{"formula": "hexagonal InGaO3", "case": "point defect W(In), 1/8 substitution", "expt.": "undoped InGaO3 (β-Ga2O3 type, C2/m): band gap 3.3 eV (approximate)", "xc": "DFT-HSE06", "remark": "doubtful: the moment doesn't fit the electron count, so bands are partly filled on this k-mesh", "calculated maximum bandgap in the neighbourhood of the Fermi energy [eV]": 2.353, "calculated gap between the highest occupied and lowest unoccupied levels [eV]": 0.000, "net μ_spin per cell [μB]": 2.5, "maximum spin magnetic moment on a single atom [μB]": 1.997}
{"formula": "ZrSnS4", "sg": "C2/m", "case": "sheet, 2 layers", "xc": "HISS", "electron effective mass m* [m_0]": 0.69}
{"formula": "Fr4RbBr5", "sg": "Immm", "case": "(100) surface, 7.7 Å film", "xc": "SCAN+rVV10", "calculated minimum direct band gap [eV]": 3.823}
{"formula": "TiIr2RhAl4", "sg": "R-3m", "case": "point defect In(Al) (8-fold site), 1/16 substitution", "xc": "optB88-vdW", "remark": "not the ground state", "mean density of states in a window of roughly ±0.4 eV centred on EF [states/eV per atom]": 0.579, "DOS spin polarization near EF [%]": 37.84, "net μ_spin per cell [μB]": 6.836, "maximum spin magnetic moment on a single atom [μB]": 1.095}
{"formula": "SbPS3", "sg": "Pmn2_1", "xc": "HSEsol", "calculated band gap [eV]": 1.3}
{"formula": "In4Se3S", "sg": "Pm", "xc": "HSE12", "calculated band gap [eV]": 1.6}
{"formula": "Y2IrNiAl(100)", "sg": "Imm2", "case": "thickness t = 4.1 Å", "xc": "DFT-HSE06", "remark": "doubtful", "mean density of states in a window of roughly ±0.2 eV centred on EF [states/eV per atom]": 0.492}
{"formula": "Rb3RhCl5F", "sg": "Cm", "xc": "DFT-HSE06", "nearest-neighbor distance averaged over Cl atoms [Å]": 2.348, "nearest-neighbor distance averaged over F atoms [Å]": 2.012}
{"formula": "lead(IV) sulfide (PbS2)", "sg": "Pnnm", "case": "(100) surface, thickness t = 10.8 Å", "xc": "DFT-HSE06", "nearest-neighbor distance averaged over all atoms [Å]": 2.290, "geometric slab thickness excluding atomic radii [Å]": 9.407, "min. internuclear distance [Å]": 2.060}
{"formula": "InFeTa2O8", "sg": "Cm", "xc": "LAK", "remark": "doubtful: it includes the strain energy of another functional's geometry", "mixing enthalpy with respect to C2/m InTaO4 and C2/m FeTaO4 [meV atom⁻¹]": 16.63}
{"formula": "Ca3VN3", "sg": "Cmcm", "case": "(001) surface, 12.5 Å film", "xc": "DFT (LDA)", "remark": "doubtful: it includes the strain energy of another functional's geometry", "surface energy σ [J/m²]": 1.1}
{"formula": "La2RhSi3", "sg": "P6/mmm", "case": "point defect N(i)×, 24-atom supercell, elemental reference states", "xc": "r²SCAN+SOC", "ΔEf [eV]": -0.1}
{"formula": "HfTa3C2", "sg": "P63/mmc", "case": "neutral Hf vacancy, 48-atom cell", "xc": "DFT-r2SCAN", "mean density of states in a window of roughly ±0.4 eV centred on EF [states/eV per atom]": 0.510}
{"formula": "AgZnPO4", "sg": "I-4", "case": "(100) surface, 12.8 Å film", "xc": "HSEsol", "E_vac − E_VBM [eV]": 8.1}
{"formula": "Zr2FeAl3", "sg": "P6_3/mmc", "xc": "DFT (LDA)", "remark": "not the ground state", "mean density of states in a window of roughly ±0.4 eV centred on EF [states/eV per atom]": 0.969, "maximum spin magnetic moment on a single atom [μB]": 0.001}
{"formula": "LiBa2CuP2", "sg": "P-6m2", "xc": "SevenNet-l3i5 (machine-learned potential)", "incompressibility [GPa]": 50}